Computed values

According to r2SCAN+rVV10, Ba3Nb8O13 (Cmmm) has a mass density of 7.06 g/cm^3, a formation energy with respect to competing phases of 36 meV/atom, an energy of cohesion of 6.82 eV/atom and a DOS at E_F of 0.27 per eV per atom.

According to PBE+U, Ag(100)|NiO|NiO at −0.6% strain has an electron work function of 3.61 eV, an ordering energy E_order of 59.1 meV, a film force per unit width of -1.84 N/m and a work of separation per unit area of 0.428 J/m2.

At the HSE06+D3 level, BiInP2S6 (P21, No. 4) shows a theoretical smallest direct gap of 2.03 eV, a mass density of 4.12 g/cm^3 and a formation energy with respect to competing phases of 57 meV/atom.

According to r²SCAN, the (100) surface of MgO2 (Pa-3) has an ionisation energy of 5.91 eV.

According to r2SCAN+rVV10, Be2(BO3)(OH) (P21, No. 4) has an E_f of -2.55 eV/atom.

According to GGA-PBE, the (110) surface of La2PtIn (Fm-3m) has a work function of 2.84 eV.

According to r²SCAN, Rb4HfO4 (P-421c) has a mean atomic volume of 22.2 Å³/atom.

At the r2SCAN+rVV10 level, the (01-15) β-MoB2 surface (R-3m, No. 166) shows a work function of 4.52 eV.

At the r2SCAN+rVV10 level, ZrPdGe (Pnma, No. 62) shows an E_f of -0.97 eV/atom.

At the DFT code (PBEsol+U) level, h⁺ in SnO2 (rutile) at 0% and −2% strain shows a self-localization energy of 0.913 eV, a hopping barrier of 0.482 eV and an optical trap depth of 2.40 eV.

According to r2SCAN+rVV10, SrAl2Te4 (I422, No. 97) has an E_f of -0.99 eV/atom.

At the the study of a defect (r2SCAN+rVV10, against HSE06's band edges) level, a H_i center in W2SCl2 (Cmcm, No. 63) shows an E_form (mid-gap Fermi level, growth conditions favoring the defect) of 1.67 eV and a formation energy of interstitial H⁺ with the Fermi level at the valence band maximum of 1.63 eV.

According to VASP (PBE), ⅓ As + ⅓ CF3 + ⅓ SiH3 on Si(111) has a grafting energy E_graft of 0.0841 eV per site and an ionisation potential I_p of 5.31 eV.

At the RPBE level, the (100) PdAsSe surface (Pca21, No. 29) shows a ΔE_C (RPBE) of 4.04 eV.

According to BEEF-vdW, PaAl4 (Imma) has a mean atomic volume of 19.2 Å³/atom.

According to VASP (PBE), the TiC/HfO2/SiO2 structure (t_HfO2 = 2.2 nm, t_SiO2 = 0.4 nm) whose cap plane contains 1 La, oxygen plane 3 empty site(s), contact plane 4 empty site(s) and second plane 1 N plus 2 O has a threshold voltage of 0.340 V, a channel charge Q_ch/q of 6.64 10¹²/cm² and an effective work function of 4.53 eV.